Computed values

crystal & space group & case & method & shear modulus [GPa] & Young's modulus [GPa] \\
\hline
V$_2$Mg$_2$SrO$_8$ & I4$_1$cd & - & r2SCAN & 51 & 130 \\
AlZn & R$\bar{3}$m & - & r²SCAN+D4 & 31 & 85 \\
InMoO3 & P21/m & - & r²SCAN+U+rVV10 & 34 & 90 \\
Nb$_2$Fe$_3$Mn$_3$Li$_4$O$_{16}$ & P1 & - & r2SCAN & 64 & 167 \\
NiZrTe2 & Cmce & - & r²SCAN+rVV10 & 18 & 46 \\
orthorhombic lithium thiogallate & - & - & r2SCAN & 24 & 62 \\
CuMg$_3$Sc$_4$ & P4/mmm & - & r2SCAN & 30 & 77 \\
Mn$_2$B$_3$ & Cmcm & spin-paired calculation & r2SCAN & 138 & 361 \\
palladium metaarsenate (PdAs$_2$O$_6$) & P$\bar{3}$1m & - & PBEsol & 79 & 203 \\
Ca$_6$K$_2$Si$_4$O$_{15}$ & P2/c & - & r2SCAN & 60 & 149 \\
CTAS (Ca$_3$Al$_3$TaSi$_2$O$_{14}$) & P321 & - & r2SCAN & 51 & 134 \\
Th$_3$SrAs$_4$ & Pmmm & - & r²SCAN+rVV10 & 50 & 127 \\